We ran r2SCAN on an In atom (bonded to 4 O; 3.21 Å from the defect) at an O vacancy (charge 0; the missing O was bonded to 2 In and 1 Ga; nearest metals In at 1.6 Å, Ga at 1.6 Å, In at 2.3 Å, In at 3.2 Å and Ga at 3.5 Å) in a-InGaO (In:Ga = 3:1) (remark: not checked against measurements; a learned potential made the glass; with the core hole its sign may differ) and found that its In 1s binding energy shift without final-state effects, relative to the In average in the defect-free film is 0.23 eV and its ΔE$_B$(In 1s, initial state) with respect to the same site in the defect-free cell is -0.02 eV.
We ran r2SCAN on an In atom (with a share of the trapped electrons; neighbours O at 2.06, 2.20, 2.25, 2.26 and 2.42 Å; nearest metal In at 2.93 Å; 3.33 Å from the defect) at an O vacancy holding one H (charge -1; as H on metal; the missing O was bonded to 2 In and 1 Ga; nearest metals Ga at 1.9 Å, In at 2.3 Å, In at 2.3 Å, In at 3.3 Å and In at 3.5 Å) in amorphous In-Ga-Zn-O (In:Ga:Zn = 3:2:1) (remark: not checked against measurements; a learned potential made the glass; it may ionize in a larger cell; metals trap two of the electrons, and in HSE06 such forms are almost never as stable as charge +1; without the cell's charged background, about 0.2 eV higher per unit of positive charge; with the core hole its sign may differ) and found that its In 1s binding energy shift without final-state effects, relative to the In average in the defect-free film is 0.12 eV and its ΔE$_B$(In 1s, initial state) with respect to the same site in the defect-free cell is 0.21 eV.
When an In atom (bonded to 5 O; to 6 O without the defect; 2.63 Å from the defect) at an O vacancy (charge 0; the missing O was bonded to 2 In and 2 Zn; nearest metals Zn at 1.4 Å, Zn at 1.5 Å, In at 2.4 Å, In at 2.6 Å and Zn at 3.6 Å) in amorphous In-Ga-Zn-O (In:Ga:Zn = 3:1:1) is calculated with r2SCAN (remark: not checked against measurements; a learned potential made the glass; with the core hole its sign may differ), the In 1s binding energy shift without final-state effects, relative to the In average in the defect-free film is 0.28 eV and the ΔE$_B$(In 1s, initial state) with respect to the same site in the defect-free cell is 0.20 eV.
We ran r2SCAN on an In atom (bonded to 7 O; 3.20 Å from the defect) at interstitial H (charge +1; as a hydroxyl; nearest metals In at 2.3 Å, In at 2.6 Å, In at 2.7 Å, In at 2.7 Å and Ga at 3.0 Å) in a-InGaO (In:Ga = 2:1) (remark: not checked against measurements; a learned potential made the glass; without the cell's charged background, about 0.2 eV higher per unit of positive charge; with the core hole its sign may differ) and found that its In 1s binding energy shift without final-state effects, relative to the In average in the defect-free film is 0.07 eV and its ΔE$_B$(In 1s, initial state) with respect to the same site in the defect-free cell is 0.04 eV.
We ran r2SCAN on an In atom (with a share of the trapped electrons; neighbours O at 2.14, 2.20, 2.24 and 2.36 Å; H at 2.03 Å; nearest metal In at 2.89 Å; 1.85 Å from the defect) at an O vacancy with one H 2.6 Å away (charge -1; as H on metal; the missing O was bonded to 2 In and 2 Zn; the metals nearest to the vacant site are In at 1.6 Å, In at 1.9 Å, Zn at 2.6 Å, Zn at 2.7 Å and Zn at 2.9 Å) in amorphous In-Ga-Zn-O (In:Ga:Zn = 5:1:6) (remark: not checked against measurements; a learned potential made the glass; it may ionize in a larger cell; metals trap two of the electrons, and in HSE06 such forms are almost never as stable as charge +1; without the cell's charged background, about 0.2 eV higher per unit of positive charge; with the core hole its sign may differ) and found that its In 1s binding energy shift without final-state effects, relative to the In average in the defect-free film is 0.25 eV and its ΔE$_B$(In 1s, initial state) with respect to the same site in the defect-free cell is 0.09 eV.
We ran r2SCAN on an In atom (with a share of the trapped electrons; neighbours O at 2.14, 2.17, 2.19, 2.21 and 2.32 Å; nearest metal In at 3.00 Å; 2.94 Å from the defect) at interstitial H (charge -1; as a hydroxyl; nearest metals In at 2.3 Å, In at 2.6 Å, In at 2.7 Å, In at 2.9 Å and In at 3.0 Å) in non-crystalline In$_2$O$_3$ (remark: not checked against measurements; a learned potential made the glass; metals trap two of the electrons, and in HSE06 such forms are almost never as stable as charge +1; includes a lasting rearrangement of the glass; without the cell's charged background, about 0.2 eV higher per unit of positive charge; with the core hole its sign may differ) and found that its In 1s binding energy shift without final-state effects, relative to the In average in the defect-free film is 0.49 eV and its ΔE$_B$(In 1s, initial state) with respect to the same site in the defect-free cell is 0.42 eV.
When an In atom (neighbours O at 2.06, 2.08, 2.12, 2.12 and 2.39 Å; nearest metal In at 3.10 Å; 2.15 Å from the defect) at an O vacancy (charge +2; the missing O was bonded to 3 In and 1 Ga; nearest metals In at 2.2 Å, In at 2.3 Å, Ga at 2.4 Å, In at 2.5 Å and In at 3.3 Å) in amorphous In-Ga-Zn-O (In:Ga:Zn = 2:1:1) is calculated with r2SCAN (remark: not checked against measurements; a learned potential made the glass; without the cell's charged background, about 0.2 eV higher per unit of positive charge; with the core hole its sign may differ), the In 1s binding energy shift without final-state effects, relative to the In average in the defect-free film is 0.67 eV and the ΔE$_B$(In 1s, initial state) with respect to the same site in the defect-free cell is 0.64 eV.
When an In atom (bonded to 5 O; 3.89 Å from the defect) at an O vacancy (charge +2; the missing O was bonded to 3 In; nearest metals In at 2.3 Å, In at 2.5 Å, In at 3.2 Å, In at 3.6 Å and In at 3.7 Å) in a-InZnO (In:Zn = 5:1) is calculated with r2SCAN (remark: not checked against measurements; a learned potential made the glass; includes a lasting rearrangement of the glass; without the cell's charged background, about 0.2 eV higher per unit of positive charge; with the core hole its sign may differ), the In 1s binding energy shift without final-state effects, relative to the In average in the defect-free film is -0.12 eV and the ΔE$_B$(In 1s, initial state) with respect to the same site in the defect-free cell is -0.10 eV.
We ran r2SCAN on an In atom (with a share of the trapped electrons; neighbours O at 2.08, 2.11 and 2.27 Å; nearest metal Ga at 2.65 Å; 1.47 Å from the defect) at an O vacancy with one H 3.3 Å away (charge -1; as H on metal; the missing O was bonded to 1 In and 2 Ga; the metals nearest to the vacant site are In at 1.5 Å, Ga at 1.7 Å, Ga at 2.7 Å, Ga at 3.5 Å and In at 3.7 Å) in a-InGaO (In:Ga = 1:1) (remark: not checked against measurements; a learned potential made the glass; metals trap two of the electrons, and in HSE06 such forms are almost never as stable as charge +1; without the cell's charged background, about 0.2 eV higher per unit of positive charge; with the core hole its sign may differ) and found that its In 1s binding energy shift without final-state effects, relative to the In average in the defect-free film is 0.17 eV and its ΔE$_B$(In 1s, initial state) with respect to the same site in the defect-free cell is 0.40 eV.
When an In atom (with a share of the trapped electrons; neighbours O at 2.11, 2.13, 2.16 and 2.30 Å; nearest metal In at 2.77 Å; 2.87 Å from the defect) at interstitial H (charge -1; as a hydroxyl; nearest metals Ga at 2.4 Å, Ga at 2.4 Å, Ga at 2.5 Å, Ga at 2.7 Å and In at 2.9 Å) in a-InGaO (In:Ga = 1:2) is calculated with r2SCAN (remark: not checked against measurements; a learned potential made the glass; metals trap two of the electrons, and in HSE06 such forms are almost never as stable as charge +1; includes a lasting rearrangement of the glass; without the cell's charged background, about 0.2 eV higher per unit of positive charge; with the core hole its sign may differ), the In 1s binding energy shift without final-state effects, relative to the In average in the defect-free film is 0.21 eV and the ΔE$_B$(In 1s, initial state) with respect to the same site in the defect-free cell is -0.01 eV.
We ran r2SCAN on an In atom (bonded to 6 O; 3.47 Å from the defect) at an O vacancy with one H 3.6 Å away (charge -1; as H on metal; the missing O was bonded to 3 In and 1 Zn; the metals nearest to the vacant site are In at 1.7 Å, In at 2.0 Å, In at 2.3 Å, In at 3.5 Å and In at 3.9 Å) in amorphous In-Ga-Zn-O (In:Ga:Zn = 10:1:1) (remark: not checked against measurements; a learned potential made the glass; it may ionize in a larger cell; metals trap two of the electrons, and in HSE06 such forms are almost never as stable as charge +1; without the cell's charged background, about 0.2 eV higher per unit of positive charge; with the core hole its sign may differ) and found that its In 1s binding energy shift without final-state effects, relative to the In average in the defect-free film is -0.05 eV and its ΔE$_B$(In 1s, initial state) with respect to the same site in the defect-free cell is -0.04 eV.
When an In atom (bonded to 6 O; 3.76 Å from the defect) at an O vacancy (charge 0; the missing O was bonded to 1 Ga and 3 Zn; nearest metals Zn at 1.2 Å, Ga at 1.9 Å, Zn at 2.3 Å, Zn at 2.6 Å and Zn at 3.6 Å) in amorphous In-Ga-Zn-O (In:Ga:Zn = 2:1:2) is calculated with r2SCAN (remark: not checked against measurements; a learned potential made the glass; with the core hole its sign may differ), the In 1s binding energy shift without final-state effects, relative to the In average in the defect-free film is -0.36 eV and the ΔE$_B$(In 1s, initial state) with respect to the same site in the defect-free cell is 0.02 eV.